First-principles data

compound  space group  system  functional  remark  result
Cs2K2Cu3Ag  Pmm2  -  r²SCAN+SOC  -  volume 37 Å³ per atom
W2CoNi  Pmm2  -  DFT-LDA  -  theoretical band gap 0.0 eV
In4Ge2TeS  I-4  -  HISS+SOC  -  volume 30 Å³ per atom
ordered PdGe0.5Si0.5  P4mm  -  RPA@r²SCAN  doubtful: it includes the strain energy of another functional's geometry  formation energy -0.4 eV per atom
CdPt2In  Pmm2  -  GGA-PBEsol  without LO-TO splitting  highest zone-center phonon 177 cm⁻¹
CaFe2Al3  P4/mmm  on the lattice of CaRu2Al3  r2SCAN meta-GGA  doubtful  lowest optical phonon at the zone centre (negative if imaginary) 82.28 cm⁻¹
InB4N5  Imm2  -  GGA-PBEsol  -  bulk modulus 304 GPa
C4Nb7Mo  P3m1  -  PET-MAD-S 1.6 (machine-learned potential)  -  bulk modulus 210 GPa
Cs2NaLuCl6 double perovskite  Fm-3m  -  PBEsol+D3  -  theoretical smallest direct gap 5.199 eV
HfTi2Si6  C222  -  HSE06 hybrid DFT  -  volume 15 Å³ per atom
Rb2Li2Cd2Se3S  C2  -  DFT-LDA  doubtful: it includes the strain energy of another functional's geometry  formation energy -1.1 eV per atom
Nb2Ni3  Immm  on the lattice of Nb2Pt3  GGA-PBEsol  without LO-TO splitting  highest zone-center phonon 160 cm⁻¹
Bi2S3  R-3c  +0.8% uniaxial strain along [0001]  SevenNet-0 (machine-learned potential)  without LO-TO splitting  highest zone-center phonon 292 cm⁻¹
Hg3Ga3Te2SeI3  P31m  -  PET-MAD-S 1.6+D3(BJ) (machine-learned potential)  -  shear modulus (Hill average) 13.82 GPa; Young's modulus (Hill average) 34.78 GPa; highest zone-centre vibration of the computed cell 249.1 cm⁻¹; energy of mixing from HgGaTeI and HgGaSeI in the P3m1 structure -0.498 meV/atom; Poisson's ratio (Hill average) 0.258
Au2B  Pnnm  -  r2SCAN meta-GGA  -  formation energy 0.5 eV per atom
Lu  P63/mmc  +3% biaxial strain in the (11-20) plane, other dimensions held  GGA-PBEsol  without LO-TO splitting  highest zone-center phonon 112 cm⁻¹